First-principles data

ωB97M-V//ωB97X-D3(BJ) gives the gas-phase dissociation GeMeF⁺ → GeMe + F⁺ (remark: not checked against measurements) a ΔE_diss(0 K) of 13.86 eV.
DFT (r2SCAN) predicts that an O atom (neighbours Ga at 1.86 Å (which has 3 O), Zn at 1.98 Å (4 O), In at 2.21 Å (6 O), In at 2.23 Å (6 O); 3.27 Å from the defect) at an O vacancy (charge +1; the missing O was bonded to 3 In and 1 Ga; nearest metals Ga at 1.8 Å, In at 2.3 Å, In at 2.6 Å, In at 2.7 Å and In at 3.7 Å) in amorphous InGaZnO_x (In/Ga/Zn molar ratio 3/2/1) (remark: not checked against measurements; a learned potential made the glass; this form is never the stable one in HSE06) has a contact hyperfine parameter for O-17 of -31.9 MHz, a ¹⁷O hyperfine coupling Axx (smallest-magnitude principal value) of -24.8 MHz, a ¹⁷O hyperfine coupling Ayy (intermediate-magnitude principal value) of -25.0 MHz and a largest-magnitude principal value of the ¹⁷O hyperfine tensor of -45.9 MHz.
hybrid DFT (HSE06) predicts that H interstitial in an amorphous Ga-Zn mixed oxide (Ga:Zn = 1:2 by moles of metal) (avg. over sites) (remark: a learned potential made the glass; not checked against measurements; leaves out levels buried in the valence band, so may be too shallow; some of its traps are shallow in r2SCAN, and may ionise in a larger cell) has a filled Kohn-Sham defect level relative to the conduction band minimum (charge -1, as a hydroxyl beside two trapped electrons) of -1.18 eV.
rev-vdW-DF2//r2SCAN+rVV10 gives the reaction MoCl5 → MoCl5* (between the inhibitors) at a full inhibitor layer of butanethiol (bound by BuSH → C4H9S* + ½ H2; 6.1 per nm²), less one molecule per cell, on bare Cu(111) surface (1.48 nm² periodic slab model) (remark: not checked against measurements) a ΔE_rxn (separated reactants → adsorbed products) of -1.00 eV.
B2GP-PLYP-D3(BJ)//ωB97X-D3(BJ) predicts that the gas-phase dissociative ionization e⁻ + Si(OMe)3(OCH2CF3) → Si(OMe)3⁺ + OCH2CF3 + 2 e⁻ (remark: not checked against measurements) has an Eth (thermochemical, 0 K) of 11.41 eV.
DFT (r2SCAN) predicts that amorphous In_3Ga_1Zn_2O_x (remark: a learned potential made the glass) has an average CN of O of 3.65.
r2SCAN+rVV10//rev-vdW-DF2 gives the sublimation 1/2 Ga2(dmae)2(Me)4(s) → GaC6H16NO(g) (molecular crystal, space group Pna21, hypothetical packing copied from the In analogue) (remark: the same calculation in rev-vdW-DF2 missed its lab check on differences between like compounds) an energy of sublimation in the static-lattice approximation of 114.0 kJ/mol and a ΔH_sub(298 K) of 109.1 kJ/mol.
r2SCAN+rVV10//rev-vdW-DF2 predicts that CH₂CNC* → CH₂C* + CN* on Al-terminated RuAl(100) (remark: the same calculation in rev-vdW-DF2 missed its lab check) has an activation energy (Ea) relative to the adsorbed reactant state of 1.14 eV.
detailed balance with unit sticking on optB88-vdW//rev-vdW-DF2 predicts that atomic F adsorbed on Al-terminated θ-CuAl2(001) (remark: the same calculation in rev-vdW-DF2 missed its lab check on binding energies) has a log10(k_des/s⁻¹) at 200 °C of -45.6, a log10(k_des/s⁻¹) at 300 °C of -35.2 and a log10(k_des/s⁻¹) at 400 °C of -27.9.
DFT (r2SCAN) predicts that a regular Zn-O bond near the interface of amorphous Al2O3 on amorphous In3GaZn2O8 (0.6 Å into the amorphous In3GaZn2O8 from interface 2, total charge 0, reaction: Zn-O + H2 → Zn-H + H-O) (remark: one path at one site in one model; may include a change elsewhere in the stack; the reactants have a lower arrangement; only H's modes are counted; not checked against measurements) has a zero-point energy correction to the forward activation energy, with hydrogen of -0.041 eV, a ZPE correction to Ea,fwd with D in place of H of -0.029 eV, a zero-point energy correction to the reverse barrier for hydrogen of -0.056 eV, a zero-point correction to the reverse barrier with deuterium of -0.039 eV, a zero-point vibrational energy (ZPVE) correction to the energy of reaction, with H of 0.014 eV and a change in reaction energy due to zero-point energy, deuterated of 0.010 eV.
scalar-relativistic r2SCAN predicts that an isolated neutral Ar–As atom pair (lowest-lying electronic state obtained) has an E(next) − E(lowest) for the electron configurations found at R = 0.2 Å of 0.11 eV, an E(next) − E(lowest) for the electron configurations found at R = 0.25 Å of 0.97 eV, an E(next) − E(lowest) for the electron configurations found at R = 0.3 Å of 0.12 eV, an E(next) − E(lowest) for the electron configurations found at R = 0.35 Å of 0.74 eV, an E(next) − E(lowest) for the electron configurations found at R = 0.4 Å of 0.37 eV and an E(next) − E(lowest) for the electron configurations found at R = 0.5 Å of 0.90 eV.
DFT (r2SCAN) gives wurtzite Al₀.₆₇Sc₀.₃₃N alloyed with Ti at 2.08% of the metal sites and C at 2.08% of the non-metal sites (zero external stress, random alloy modelled by one Al₃₁Sc₁₆TiCN₄₇ SQS, no domain walls) (remark: the same calculation in r2SCAN+rVV10 missed its lab check) a piezoelectric coefficient d33 of 22.4 pm/V, a piezoelectric coefficient d31 of -8.0 pm/V, a piezoelectric coefficient d15 of -2.1 pm/V and a d33,f piezo coefficient of a clamped thin film (c-axis direction) of 12.18 pm/V.
CCSD(T)//ωB97X-D3(BJ) predicts that the gas-phase dissociative electron attachment e⁻ + 1,3,5-C6H3F3 → C6H2F3⁻ (SMILES Fc1[c]c(F)cc(F)c1) + H (parent molecule: 1,3,5-trifluorobenzene) (remark: not checked against measurements) has an Eth (thermochemical, 0 K) of 2.43 eV.
ωB97M-V/SMD//B3LYP-D4 predicts that the second transition state in the aqueous cleavage of the Si-O bond of Si(OH)3-OSiH3 (a cluster model of SiO2) by HF with acetic acid (3 further explicit waters, etchant at 1 mol/L, its parts already together, associative path; at this point: H transfer) has a Si-O WBO (bond to leaving group) of 0.68, an IAO net charge q(Si) of the central atom of 1.91 e and an IAO charge q(O) of the leaving atom of -1.02 e.
DFT (r2SCAN) predicts that the Shockley partial of 30° character in Si (Fd3̄m, #227) (Burgers vector 1/6⟨112⟩, line along ⟨110⟩, glide plane (111), core structure: glide set, with its core atoms paired along the line, dipole array with cores 18 Å apart) (remark: not checked against measurements) has a minimum bond angle in the dislocation core of 90 °, a largest bond angle in the core of 126 °, a minimum relative change in atomic Voronoi volume at the dislocation core, relative to bulk of -5.0 % and a maximum change in atomic Voronoi volume relative to bulk at the dislocation core of 8.3 %.
ωB97M-V//ωB97X-D3(BJ) predicts that the gas-phase dissociation SiH3CH2SiH2Me → SiH2Me + CH2SiH3 (parent molecule: 1,3-disilabutane) (remark: not checked against measurements) has a ΔE_diss(0 K) of 3.85 eV.
DFT (r2SCAN) predicts that a freestanding 0.64-nm-thick (0001)-oriented thin film of Ru (P6₃/mmc, #194) (3 atomic layers thick, top surface covered by an ordered nitrogen overlayer at 7.9 atoms nm⁻², T = 300 K, current ∥ [112̄0]) (remark: not checked against measurements) has a ballistic conductance per width G/W at -0.2 eV relative to the Fermi level of 10.6 G₀/nm, a ballistic conductance per width G/W at -0.1 eV relative to the Fermi level of 11.4 G₀/nm, a ballistic conductance per width G/W at +0.1 eV relative to the Fermi level of 11.2 G₀/nm and a ballistic conductance per width G/W at +0.2 eV relative to the Fermi level of 11.0 G₀/nm.
rev-vdW-DF2 with HSE06 band edges gives the point defect Re_Si in GeSi₃ (P4̄m2, #115) (ordered alloy, host site 1c (4 × Si, ⟨d⟩ = 2.36 Å), μi = μi(pure element)) (remark: not checked against measurements) an E_form (EF at midgap) of 2.55 eV and a stable charge state q at midgap EF of -1 e.
RPBE on rescaled r2SCAN geometries gives cleavage fracture on a (111) plane decorated with La_Al substitutional defects in Al (Fm3̄m, #225) (Γ_La = 3.63 nm⁻² (1 per 4 primitive 2D cells), cell charge q = 0, cleaved between atomic planes spaced by 2.30 Å) (remark: the same calculation in r2SCAN missed its lab check; the guests by themselves already part the crystal) a relaxed ΔW_sep per La atom (bulk-to-surface E_seg, negative if embrittling) of -1.20 eV and a relative shift of the relaxed separation work from the pure-crystal value of -44.4 %.
ωB97M-V//ωB97X-D3(BJ) gives the gas-phase dissociation Me2C=CH2⁺ → CH3C(CH)CH3⁺ (rearranged) + H (parent molecule: isobutene) (remark: not checked against measurements) a ΔE_diss(0 K) of 2.80 eV.
optB88-vdW//rev-vdW-DF2 gives SiHCl₃/Ni(111) (remark: the same calculation in rev-vdW-DF2 missed its lab check; some starts fell apart, so it may be short-lived) an adsorption energy ΔE_ads (exothermic negative) of -0.56 eV and an E_form (ref. HCl(g), SiH₄(g), H₂(g)) of -3.05 eV.
RPBE//rev-vdW-DF2 gives cyclo[CCH2CHCHCHCHCHCH] adsorbed on Si-terminated PtSi(011) (axes b < a < c) (remark: the same calculation in rev-vdW-DF2 missed its lab check) a ΔEf [CH₄(g)/H₂(g) reference] of 10.00 eV.
DFT (r2SCAN) gives polar orthorhombic (Pca21) ZrO2 with Y on 6.25% of the cation sites and Ta on 6.25% of the cation sites ((001) film at 0% biaxial strain, one quasi-random Zr28Y2Ta2O64 cell, single domain, axis 1 the long one and 3 along the polarization as counted from fluorite) (remark: not checked against measurements) a piezoelectric modulus e33 of -1.52 C m⁻², a piezoelectric modulus e31 of -2.05 C m⁻², a piezoelectric modulus e32 of -1.88 C m⁻², a piezoelectric modulus e15 of -0.31 C m⁻² and a piezoelectric modulus e24 of 0.77 C m⁻².
r2SCAN on HSE06 geometries gives the point defect Cr_In in c-In₂O₃ (charge +1, spin 1, on the In site with 6 O at a mean 2.19 Å, about C2 symmetry, nucleus: In with 6 O at 2.12 to 2.32 Å, 3.37 Å from the atom with the most spin, mean of 2 alike) a ¹¹⁵In nuclear quadrupole coupling constant of -95.4 MHz and an integrated spin magnetization in the atom's Voronoi volume of 0.004 electrons.